SnSiC2 [P3m1], -2.4% biaxial strain in the (0001) plane / RPBE / direction-averaged hole mass m$_{h}$ (harmonic mean): 0.489 m₀
Y$_{2}$PTe$_{2}$Se [P$\bar{3}$m1], same cell size and shape as Y$_{2}$PTe$_{2}$S / PBE / mean distance to the closest neighbouring atom: 2.825 Å / average of the 6 shortest interatomic distances from the Se site: 2.794 Å
ordered HgSe$_{0.5}$Te$_{0.5}$ [R3m] / B3LYP (remark: doubtful: the k-mesh, or the interpolation on it, may be too coarse) / calculated VBM–CBM gap: 0.35 eV
Sr$_{2}$RuPbO$_{6}$ [P4/mmm], same cell size and shape as Ba$_{2}$RuPbO$_{6}$ / PBEsol (remark: doubtful) / density of states N(E) averaged over approximately E$_{F}$ ± 0.2 eV: 0.188 states/eV per atom / spin polarization around the Fermi energy: -36.22 %